| compound | case | theory | remark | ⁸⁷Sr quadrupole coupling e²Qq/h [MHz] | Voronoi atomic spin population ρ [electrons] |
|---|---|---|---|---|---|
| antiferrodistortive SrTiO3 | strontium–oxygen divacancy, charge +1, spin 1/2, on the O site with 4 Sr and 2 Ti at a mean 2.49 Å, about C1 symmetry, nucleus: Sr with 12 O at 2.64 to 2.96 Å, 2.94 Å from the atom with the most spin | r²SCAN on HSE06 geometries | this charge is never the stable one; some of the distortion may be the host's own | -19.2 | -0.003 |